compound	space group	case	method	remark	result
amorphous In-Ga-Zn oxide (In:Ga:Zn = 2:3:1)	-	In atom (neighbours O at 2.12, 2.15, 2.15 and 2.30 Å; H at 1.82 Å; nearest metal Zn at 3.04 Å; 1.82 Å from the defect) at interstitial H (charge -1; as H on metal; nearest metals In at 1.8 Å, Ga at 1.9 Å, In at 2.5 Å, Zn at 2.6 Å and In at 3.2 Å)	HSE06 on r²SCAN geometries	such values missed their lab check, which had only other elements; a learned potential made the glass; usually not the lowest form at this charge	C_Q (e²qQ/h) of ¹¹⁵In 275 MHz; EFG tensor asymmetry 0.37
diamond cubic Si	Fd-3m	interstitial C, net magnetization 1 μB (q = +1), 0 μB (q = 0)	DD-r²SCAN	-	configuration coordinate displacement ΔQ for the +1/0 transition 0.86 amu^½ Å; maximum atomic displacement between charge states +1 and 0 0.08 Å
a-InGaZnO (In:Ga:Zn = 1:3:6)	-	O atom (bonded to 1 In and 2 Zn; 3.17 Å from the defect) at interstitial H (charge -1; as a hydroxyl; nearest metals Zn at 2.6 Å, Zn at 2.7 Å, Zn at 2.9 Å, Ga at 3.0 Å and In at 3.2 Å)	r²SCAN	such values missed their lab check; a learned potential made the glass; it may ionize in a larger cell; metals trap two of the electrons, and in HSE06 such forms are almost never as stable as charge +1	¹⁷O QCC (C_Q) 4.62 MHz; EFG tensor asymmetry 0.40
amorphous oxide of In and Zn in the atomic ratio 2:1	-	Zn atom (bonded to 4 O at 1.91 to 2.07 Å), pristine, quenched model 3	r²SCAN	such values missed their lab check; a learned potential made the glass	⁶⁷Zn quadrupole coupling C_Q (eQV_zz/h) -14.4 MHz; EFG tensor asymmetry 0.46